Simulation summary

With WC, we obtain for a rock-salt strontium monotelluride(110) slab (Fm-3m) (slab thickness = 7.1 Å) a surface energy σ of 0.75 J/m².

With DFT-PBEsol, we obtain for Co substituting for Ni in NiIrGe (P4/nmm) (25% Co) (remark: doubtful: the average over energy may be far from the value at the Fermi level itself, and can even change the other way) a DOS within ~0.4 eV of E_F of 0.827 states/eV per atom.

Calculations on bismuth oxysulphide (Bi2O2S) (I4/mmm) with PET-OMat-S (machine-learned potential) yield an atomic volume of 18.1 A^3/atom.

Calculations on a boron dopant on an aluminum site (next to 4 Ag and 8 Al) in Ag3Al4 (I4/mmm) (1 out of 20) with DFT-r2SCAN yield an energy of substitution of 1.88 eV.

With AM05, we obtain for dhcp lanthanum metal a DOS within ~0.2 eV of E_F of 1.483 states/eV per atom.

With DFT-PBEsol, we obtain for a lanthanum dopant on a barium site in Ba3N (P6_3/mcm) (1 out of 18) a length of lattice vector a of 7.497 Å, a c of 6.878 Å, a mean distance between the dopant and its 2 nearest neighbours of 2.267 Å and an atomic volume change ΔΩ/Ω_0 of -1.690 %.

With RPBE, we obtain for a sheet of AlBN2 an ionization potential of 5.03 eV.

With CHGNet 0.3.0 (machine-learned potential), we obtain for a Heusler MnNi2Ge(110) slab (Fm-3m) (slab thickness = 8.2 Å) a surface energy σ of 0.82 J/m².